According to DFT (PBE), SnSi9 in I-4 has a compression modulus of 81 GPa.